{"formula": "trigonal As1 Cd2 Cl1", "sg": "P3m1", "xc": "AM05", "heat of formation [eV atom⁻¹]": -0.32}
{"formula": "rhombohedral Al1 Ga1 S3", "sg": "R32", "xc": "DFT (PBE)", "heat of formation [eV atom⁻¹]": -0.75}
{"formula": "rhombohedral lead metaniobate (PbNb2O6)", "sg": "R3", "xc": "DFT (r2SCAN)", "remark": "doubtful: it includes the strain energy of another functional's geometry", "heat of formation [eV atom⁻¹]": -2.63}
{"formula": "monoclinic Hf3 N4 Zr1", "sg": "C2/m", "xc": "rev-vdW-DF2", "remark": "doubtful: it includes the strain energy of another functional's geometry", "heat of formation [eV atom⁻¹]": -2.06}
{"formula": "rhombohedral O6 Pb1 Sn1 Y2", "sg": "R-3", "xc": "DFT (LDA)", "heat of formation [eV atom⁻¹]": -2.65}
{"formula": "BiCr6SbO12", "sg": "F-43m", "xc": "PBE+U", "heat of formation [eV atom⁻¹]": -1.88}
{"formula": "Ca2PbZrO6", "sg": "Fm-3m", "xc": "LAK", "heat of formation [eV atom⁻¹]": -2.58}
{"formula": "hexagonal Cu1 Mg1 O2", "sg": "P-6m2", "xc": "AM05", "heat of formation [eV atom⁻¹]": -1.54}
{"formula": "cubic Au1 Li1 Mg1 Sn1", "sg": "F-43m", "xc": "SCAN", "heat of formation [eV atom⁻¹]": -0.58}
{"formula": "rhombohedral Ag2 Nb2 O3 Se3", "sg": "R3", "xc": "SevenNet-l3i5 (machine-learned potential)", "heat of formation [eV atom⁻¹]": -1.07}
{"formula": "trigonal O8 Sn1 Ti3", "sg": "P3m1", "xc": "DFT (r2SCAN)", "remark": "doubtful: it includes the strain energy of another functional's geometry", "heat of formation [eV atom⁻¹]": -2.75}
{"formula": "monoclinic C5 Hf1 Ta2 W2", "sg": "C2/m", "xc": "DFT (LDA)", "remark": "doubtful: it includes the strain energy of another functional's geometry", "heat of formation [eV atom⁻¹]": -0.43}
{"formula": "triclinic Al3 B2 N6 Sc1", "sg": "P1", "xc": "DFT (PBE)", "remark": "doubtful: it includes the strain energy of another functional's geometry", "heat of formation [eV atom⁻¹]": -1.23}
{"formula": "tetragonal O2 Pb1 Sn1 Te1", "sg": "I4mm", "xc": "PBE+D3(BJ)", "heat of formation [eV atom⁻¹]": -0.87}
{"formula": "GaAl3O6", "sg": "Pm", "xc": "DFT (PBEsol)", "heat of formation [eV atom⁻¹]": -2.69}
{"formula": "tetragonal O9 Pb3 Sn1 Ti2", "sg": "P4/mmm", "xc": "vdW-DF2", "remark": "doubtful: it includes the strain energy of another functional's geometry", "heat of formation [eV atom⁻¹]": -2.11}
{"formula": "hexagonal Mo1 S2 Se2 Ti1", "sg": "P-6m2", "xc": "MACE-MPA-0 (machine-learned potential)", "remark": "doubtful: it includes the strain energy of another functional's geometry", "heat of formation [eV atom⁻¹]": -0.87}
{"formula": "hexagonal C2 Ge1 Pb1", "sg": "P-6m2", "xc": "r2SCAN+rVV10", "heat of formation [eV atom⁻¹]": 1.59}
{"formula": "monoclinic Mo1 Sn1 Te4", "sg": "P2/m", "xc": "DFT (PBEsol)", "heat of formation [eV atom⁻¹]": -0.09}
{"formula": "rhombohedral Al1 O6 Y3", "sg": "R3", "xc": "DFT (PBE)", "heat of formation [eV atom⁻¹]": -3.33}
{"formula": "monoclinic C1 N2 Zr3", "sg": "C2/m", "case": "ordered, space group C2/m, 44% unlike pairs", "xc": "vdW-DF-cx", "heat of formation [eV atom⁻¹]": -1.87}
{"formula": "Y4Sc3InN8", "sg": "P2/m", "xc": "PET-OMat-S (machine-learned potential)", "heat of formation [eV atom⁻¹]": -1.56}
{"formula": "SnO", "sg": "P63mc", "measured": "SnO (P4/nmm): formation enthalpy -285.8 kJ/mol (298 K)", "xc": "r2SCAN+rVV10", "remark": "doubtful: it includes the strain energy of another functional's geometry", "heat of formation [eV atom⁻¹]": -0.88}
{"formula": "trigonal Br2 I1 K3", "sg": "P-3m1", "xc": "DFT (LDA)", "heat of formation [eV atom⁻¹]": -1.99}